{"formula": "SiGe3O8", "sg": "Immm, no. 71", "xc": "PBE+D3", "remark": "doubtful: it includes the strain energy of another functional's geometry", "formation energy from the elements [eV per atom]": -1.89}
{"formula": "SiP", "case": "2D sheet", "xc": "PBEsol", "remark": "doubtful: it includes the strain energy of another functional's geometry", "formation energy from the elements [eV per atom]": -0.13}
{"formula": "SrBiSbO6", "sg": "P312", "xc": "MACE-MPA-0 (machine-learned potential)", "formation energy from the elements [eV per atom]": -1.81}
{"formula": "AlGa4As2PSb2", "sg": "Cm, no. 8", "xc": "LDA", "formation energy from the elements [eV per atom]": -0.26}
{"formula": "NbTa3Na4O12", "sg": "Im-3m, no. 229", "xc": "PBE", "remark": "doubtful: it includes the strain energy of another functional's geometry", "formation energy from the elements [eV per atom]": -2.57}
{"formula": "LiCa2Mg2B3N6", "sg": "Fmmm", "xc": "r2SCAN", "formation energy from the elements [eV per atom]": -1.14}
{"formula": "Ag6Ca6SbAsP4", "sg": "P-6, no. 174", "xc": "r2SCAN", "formation energy from the elements [eV per atom]": -0.85}
{"formula": "Zn2PdPt", "sg": "Cmcm, no. 63", "xc": "PBE", "remark": "doubtful: it includes the strain energy of another functional's geometry", "formation energy from the elements [eV per atom]": -0.54}
{"formula": "Mg3Au", "sg": "P63/mmc", "xc": "PBE", "formation energy from the elements [eV per atom]": -0.40}
{"formula": "Ba2SO5", "sg": "C2/m", "xc": "PBEsol", "remark": "doubtful: it includes the strain energy of another functional's geometry", "formation energy from the elements [eV per atom]": -2.42}
{"formula": "α-quartz GeO2", "sg": "P3221", "xc": "SCAN", "remark": "doubtful: it includes the strain energy of another functional's geometry", "formation energy from the elements [eV per atom]": -1.78, "experiment": "formation enthalpy -131.7 kcal/mol, or -1.904 eV/atom (quartz type)"}
{"formula": "TaCu3Se2S2", "sg": "Cmm2, no. 35", "xc": "r2SCAN+rVV10", "remark": "doubtful: it includes the strain energy of another functional's geometry", "formation energy from the elements [eV per atom]": -0.66}
{"formula": "V2Ti3Si3", "sg": "P6_3/mcm, no. 193", "xc": "PET-MAD-S 1.6 (machine-learned potential)", "formation energy from the elements [eV per atom]": -0.81}
{"formula": "TiSiCO6", "sg": "P2", "xc": "SevenNet-l3i5 (machine-learned potential)", "formation energy from the elements [eV per atom]": -2.20}
{"formula": "Li4NCl", "sg": "R-3m, no. 166", "xc": "PET-MAD-S 1.6 (machine-learned potential)", "formation energy from the elements [eV per atom]": -1.03}
{"formula": "Al2Ga2NAs2P", "sg": "Pm, no. 6", "xc": "PBE", "formation energy from the elements [eV per atom]": -0.31}
{"formula": "Ba2SnPbO6", "sg": "I4/m", "xc": "PBEsol", "formation energy from the elements [eV per atom]": -2.04}
{"formula": "Li2ScInO4", "sg": "I-4m2", "xc": "PBE", "remark": "doubtful: it includes the strain energy of another functional's geometry", "formation energy from the elements [eV per atom]": -2.34}
{"formula": "GaAl5Sb4As2", "sg": "Pm", "xc": "r2SCAN", "formation energy from the elements [eV per atom]": -0.35}
{"formula": "Sn4Se5S3", "sg": "Cm, no. 8", "xc": "SCAN", "remark": "doubtful: it includes the strain energy of another functional's geometry", "formation energy from the elements [eV per atom]": -0.38}
{"formula": "Sn4CaSrBa2O12", "sg": "I4/mmm, no. 139", "xc": "LDA", "formation energy from the elements [eV per atom]": -2.58}
{"formula": "AlInGaSe2S", "sg": "Cm", "xc": "PBE+D3(BJ)", "formation energy from the elements [eV per atom]": -0.63}
{"formula": "Ga3Al3P2As3Sb", "sg": "Cm, no. 8", "xc": "PBEsol", "formation energy from the elements [eV per atom]": -0.33}
{"formula": "Zr2CS MAX phase", "sg": "P63/mmc", "xc": "revPBE", "remark": "doubtful: it includes the strain energy of another functional's geometry", "formation energy from the elements [eV per atom]": -1.40}